According to r2SCAN, neutral antisite Sc on the Pt sublattice (site 1 of 3) in tetragonal La2ScPt4Al3 (space group P-4m2, No. 115) (supercell of 30 atoms) has a mean outward shift of the defect site's first shell of neighbours of 0.216 Å and a largest shift of a host atom of 0.238 Å.
According to MS-B86bl, cubic TiWMn4 (space group F-43m, No. 216) has a density of states within about 0.4 eV of the Fermi level of 1.300 states/eV per atom.
At the rev-vdW-DF2 level, an isolated sheet of tetragonal FeMoO4Cl (space group P4/nmm, No. 129) (2 layers thick) (remark: not the ground state) shows a cleavage energy of 0.4 J/m².
According to r2SCAN+rVV10, monoclinic ordered YSc4Al0.5Ga0.5N6 (space group Cm, No. 8) (remark: doubtful: it includes the strain energy of another functional's geometry) has an energy of formation of -1.9 eV per atom.
According to PBEsol, Ta2NbMo9 (space group Immm) has a bulk modulus of 262 GPa.
According to r2SCAN+SOC, a neutral C interstitial in Ti3PtC2 (space group P63/mmc) (48-atom cell, from the pure elements) has a defect formation energy of 0.6 eV.
According to BEEF-vdW, orthorhombic ordered Cd0.75Zn0.25S0.25Te0.75 (space group Amm2, No. 38) has an energy of formation of -0.5 eV per atom.
According to LDA, a neutral vacancy on the Te sublattice (site 6 of 6) in rhombohedral Mg2Zn5STe6 (space group R3m, No. 160) (supercell size: 42 atoms, reference: pure elements) (remark: doubtful: it includes the strain energy of another functional's geometry) has a defect formation energy of 3.3 eV.
According to MACE-MPA-0 (machine-learned potential), Sc4ZrNi5 (space group P4/mmm) (remark: without LO-TO splitting) has a top optical phonon of 230 cm⁻¹.
At the HSE06 level, a Te atom occupying an Ir lattice site in tetragonal Ba2IrO4 (space group I4/mmm, No. 139) (1 of 5 replaced) shows a substitution energy of -0.7 eV.
At the rVV10 level, a neutral vacancy on the S sublattice (next to 2 Sn and 1 V) in monoclinic VSnPtS6 (space group Cm, No. 8) (supercell of 27 atoms) shows a density of states within about 0.4 eV of the Fermi level of 0.368 states/eV per atom, a spin polarisation near the Fermi level of 59.71 %, a net spin moment of the cell of 4.994 μB and a largest spin moment on one atom of 1.616 μB.
At the r2SCAN+D3(BJ) level, hexagonal La6AlSb2(10-10) surface (space group P-62m, No. 189) (22.0 Å thick) shows a work function of 2.8 eV.
According to SevenNet-0 (machine-learned potential), neutral antisite Al on the Ta sublattice in tetragonal TaIrCoAl (space group P4mm, No. 99) (supercell size: 32 atoms, reference: pure elements) has a defect formation energy of -0.5 eV.
At the BLYP level, Zr2GaSeS3 (space group C2/m) shows a density of states within about 0.4 eV of the Fermi level of 0.335 states/eV per atom.
According to TASK, orthorhombic BeCdSe2(100) surface (space group Pna21, No. 33) (13.5 Å thick) has an ionization potential of 6.1 eV.
According to HISS, a Pb atom occupying an In lattice site in tetragonal Ca5In (space group P4/mmm, No. 123) (1 of 4 replaced) has a density of states within about 0.4 eV of the Fermi level of 0.655 states/eV per atom.
At the r2SCAN+rVV10 level, tetragonal CaPdMnGe2(100) surface (space group I-4m2, No. 119) (6.2 Å thick) shows a work function of 3.9 eV.
According to vdW-DF-C09, orthorhombic ordered BaYSb0.75As0.25 (space group Amm2, No. 38) (remark: doubtful: it includes the strain energy of another functional's geometry) has an energy of mixing from BaYAs and BaYSb in the I4/mmm structure of 9.338 meV/atom.
According to HSE06, BaCrS3 (space group P63/mmc) (remark: doubtful: it includes the strain energy of another functional's geometry) has an energy of formation of -1.3 eV per atom.
At the PBEsol level, Fe15GaGe4 (space group P4/mmm) shows an elastic constant C13 of 182.6 GPa, an elastic constant C33 of 261.0 GPa, an elastic constant C44 of 125.0 GPa, a largest spin moment on one atom of 2.299 μB and a Poisson's ratio (Hill average) of 0.333.
According to optB88-vdW, CaMg5ZnCu (space group Imm2) (remark: doubtful: it includes the strain energy of another functional's geometry) has an energy of formation of -0.1 eV per atom.
At the LDA level, tetragonal Ni2ZrGe2(100) surface (space group P4/nmm, No. 129) (3.8 Å thick) (remark: doubtful: it includes the strain energy of another functional's geometry) shows a surface energy of 1.6 J/m².
According to PBEsol, a neutral vacancy on the Hf sublattice in orthorhombic HfZr2O (space group Pnna, No. 52) (supercell size: 32 atoms, reference: pure elements) has a defect formation energy of 2.9 eV.
According to HSE06, hexagonal Ti4CuGaN2(11-20) surface (space group P-6m2, No. 187) (4.4 Å thick) has a work function of 3.4 eV.